Computed values

At the r²SCAN+rVV10//rev-vdW-DF2 level, CH2CN adspecies on the Al termination of NiAl(100) (remark: the same calculation in rev-vdW-DF2 missed its lab check) shows a formation energy (against CH4(g), NH3(g) and H2(g)) of 1.48 eV.
At the RPBE//rev-vdW-DF2 level, Rh(EtCp)(chd) adsorbed on Rh(211) precovered with 7.9 NH per nm² (1.78 nm² cell, chd: 1,3-cyclohexadiene) (remark: the same calculation in rev-vdW-DF2 missed its lab check on clean surfaces; an adsorbate's ring lies on the surface, and has nearly left its metal; it binds differently on the clean surface) shows a change in adsorption energy from the clean surface (positive if weaker) of 1.26 eV.
According to HSE06 on r²SCAN geometries, a PKA on the N sublattice of disilicon dinitride oxide (sinoite lattice with c < b < a, 3-fold Si-coordinated site, cell size 200 atoms, temperature 0 K, [0.71 -0.33 1] knock-on, 32° off the vector to a bonded neighbour, Si atom 1.4 Å ahead with a lateral offset of 0.9 Å, one simulation with 29.7 eV transferred to the struck atom) (remark: not checked against measurements) has a potential energy over the perfect crystal's (at the trajectory's highest frame) of 22.17 eV.
At the optB88-vdW//rev-vdW-DF2 level, the reaction AlH2(Cp)* → AlH2* + (Cp)* on Al/Cu-terminated η2-CuAl(001) (axes b < c < a) (remark: the same calculation in rev-vdW-DF2 missed its lab check; the saddle has no imaginary mode on a rigid slab) shows an activation barrier from the adsorbed reactant of 0.47 eV and an energy of the transition state relative to the gas-phase reactant of -1.72 eV.
At the HSE06 ΔSCF level, an N atom (bonded to 3 Ga at 1.85 Å; 0.0 Å from the defect's centre; 0.8 Å into the GaN from the interface) at an N dangling bond (backed by three Ga) (charge -1; 0.8 Å into the GaN from the interface) in a stack of SiO2 on GaN(1-100) (remark: atoms' shifts narrowly missed their lab check; one small model of the interface) shows a core-level N 1s binding-energy shift (relative to the same atom without the defect) of -2.90 eV.
According to LAK on r²SCAN geometries, Hf_Ti-doped TiO2 anatase (I41/amd) at 6.25% Ti-site occupancy (1.8×10^21 cm^-3) (periodic neutral impurities, r2SCAN lattice of the undoped host, spin-orbit coupling neglected) (remark: not checked against measurements) has a shift of the valence band edge on doping (aligned at the host's cores) of -0.021 eV, a spectral weight kept by the valence band edge of 99 %, a share of the valence band edge on Hf of 0.4 %, a shift of the conduction band edge on doping (aligned at the host's cores) of 0.036 eV, a spectral weight kept by the conduction band edge of 92 % and a share of the conduction band edge on Hf of 0.6 %.
At the rev-vdW-DF2 level, atomic Cl on the Si-terminated hexagonal MoSi2(10-11) surface (Cl areal density 1.4 nm⁻², minimum-energy site) shows a largest displacement of a host atom of 0.69 Å and a strain energy of the host lattice of 0.53 eV.
At the TASK level, V_Al near the Al0.25Ga0.75N/GaN(0001) interface, with the Al0.25Ga0.75N pseudomorphic (GaN (000-1) N-face against Al0.25Ga0.75N, interface 2, 3.5 Å into Al0.25Ga0.75N, site bonded to 4 N) (remark: one site in one model; one charge is only metastable; the defect moves or rebonds away from this site; the same calculation in HSE06 missed its lab check) shows a transition level above valence band of GaN (+4/+3) of -0.53 eV.
According to LAK on r²SCAN geometries, β-Ga2O3 (C2/m) with I on 5.56% of the O sites (3.2×10²¹ cm⁻³) (periodic array of neutral dopants, site beside 3 Ga (1 of them tetrahedral), at the undoped r2SCAN lattice, no spin-orbit coupling) (remark: not checked against measurements; the valence band edge is ill-defined) has a calculated mean energy of the third-lowest impurity band in the gap (above the valence band edge) of 1.00 eV, a calculated bottom of the third-lowest impurity band in the gap (above the valence band edge) of 0.85 eV, a calculated top of the third-lowest impurity band in the gap (above the valence band edge) of 1.17 eV, a filling of the third-lowest impurity band in the gap of 100 %, a share on I of the third-lowest impurity band in the gap of 44 % and a share on I's neighbors of the third-lowest impurity band in the gap of 4 %.
According to r²SCAN ΔSCF, the B_C–Ge_Si center in 4H-silicon carbide (4H polytype, charge -1, on the C site with 4 Si at 1.89 Å and the Si site with 4 C at 1.89 to 1.90 Å, atom: B with 3 Si at 1.90 Å and 1 Ge at 1.95 Å, part of the defect) (remark: such values missed their lab check, which had only other elements) has a core-level B 1s binding-energy shift (relative to B on Si's site at charge -1) of -3.80 eV, an initial-state part of the B 1s shift (relative to B on Si's site at charge -1) of -3.53 eV and a final-state (screening) part of the B 1s shift (relative to B on Si's site at charge -1) of -0.27 eV.
According to HSE06, La on Hf's site next to W on Hf's site in monoclinic HfO2 (P21/c) (in its lowest form at each charge) (remark: the supercell may bias an open shell's anisotropy; it may have changed its form; not checked against measurements) has a transition level above the valence band top at -2% biaxial strain in the (001) plane (0/-1) of 3.896 eV.
According to HSE06+D3(BJ)//r²SCAN+rVV10, the clean GaAs(110) surface with an adsorbed Cu_4 cluster (lowest-energy geometry found, no chemical reaction with the support) (remark: the same calculation in r2SCAN+rVV10 missed its lab check; an atom lies within the surface; the intact adatom is only metastable; rests on an intact structure that is metastable against reacting with the surface) has a binding energy per atom against isolated adatoms (positive if bound) of 0.72 eV.